DFT results

When orthorhombic Fr8HfZrTe8 (space group Amm2) is calculated with PBE0 (remark: doubtful: it includes the strain energy of another functional's geometry), the energy of mixing ΔE_mix (reference states: Fr4HfTe4 and Fr4ZrTe4, both in space group I-42m) is 0.033 meV per atom.